First-principles data

Calculations on ZrBiCuS₄ in Imma (P = 2 GPa) with r2SCAN yield a lowest optical phonon frequency at Γ (imaginary shown as negative) of 39.56 cm-1.

Calculations on NiAs-type TiS with PBEsol+SOC yield a calculated bandgap of 0.0 eV.

Calculations on Mn₂Ge in P6₃/mmc (biaxially strained by -0.5% in the (0001) plane) with SevenNet-0 (machine-learned potential) yield a strain energy of 0.493 meV per atom and a ⟨σ∥⟩ (tension positive) of -1.242 GPa.

Calculations on AgRb₃O₂ in Ibam with r²SCAN+D3(BJ) yield an average ε∞ of 3.461 and an orientationally averaged refractive index in the long-wavelength limit of 1.860.

With PBEsol, we obtain for Sn₂Zn₂As₃Sb in C2 (biaxially strained by -0.8% in the (001) plane) a volume per atom of 26 Å3/atom.

With PBEsol, we obtain for NbBaNO₂ in P4mm an elastic stiffness coefficient c33 of 102.6 GPa, an elastic stiffness coefficient c44 of 82.91 GPa, a VRH Poisson's ratio of 0.240, a polycrystalline longitudinal sound velocity of 5.862 km s⁻¹, a polycrystalline transverse sound velocity of 3.427 km s⁻¹ and an elastic-constant Debye temperature TD of 467.8 K.

Calculations on Al₂ZnSrO₅ in C2 with PBEsol yield a volume per atom of 12 Å3/atom.

Calculations on SnIn₄Sb in P4mm with r2SCAN yield a volume per atom of 28 Å3/atom.